When hexagonal close-packed Zn (input structure: Cmcm, No. 63) is calculated with optB88-vdW, the DOS within ~0.2 eV of EF is 0.188 states/eV per atom, the average vF is 14.31 10⁵ m/s, the intraband plasma frequency ωp (isotropic average) is 9.208 eV, the ωp (basal plane) is 8.665 eV, the bare c-axis plasma frequency ωp,c is 10.21 eV and the direction-averaged ρλ is 9.125 10⁻¹⁶ Ω m². Experimentally, Zn (P63/mmc) has a plasma energy of 10 eV and a plasma energy of 10.01 eV. When MnP-type NiSi (space group #62) is calculated with HSE12s (remark: doubtful: it relaxed to a cell whose proportions differ from the given one's by over 8%), the DOS within ~0.2 eV of EF is 0.200 states/eV per atom. When the vanadium molybdenum sulfide VMoS4 (space group #6) (keeping the ZrMoS4 lattice) is calculated with HISS+SOC, the DOS within ~0.2 eV of EF is 0.196 states/eV per atom. When the cobalt nitride Co2N (space group #58) is calculated with LAK, the DOS within ~0.2 eV of EF is 0.752 states/eV per atom. When the tantalum zirconium carbide TaZrC (space group #157) is calculated with DFT (PBEsol), the DOS within ~0.2 eV of EF is 0.690 states/eV per atom, the isotropic shear modulus μ (Hill approximation) is 98.58 GPa, the VRH-averaged elastic modulus E is 256.4 GPa, the elastic constant C11 is 351.9 GPa, the elastic constant C12 is 148.1 GPa and the elastic constant C13 is 146.2 GPa. When LaZn5P (space group P4/mmm) is calculated with r2SCAN+SOC, the DOS within ~0.2 eV of EF is 0.561 states/eV per atom. When intermetallic Ta3In (space group #123) (biaxially strained by +1.2% in the (100) plane) is calculated with HISS+SOC, the DOS within ~0.2 eV of EF is 0.478 states/eV per atom, the average vF is 4.043 10⁵ m/s, the strain-induced change in total energy is 4.124 meV/atom and the average in-plane stress (tensile positive) is 2.961 GPa. We ran DFT-LDA on TiTaIr2 (space group Pm) (on the lattice of ZrTaIr2) and found that its DOS within ~0.2 eV of EF is 0.748 states/eV per atom and its average vF is 3.198 10⁵ m/s.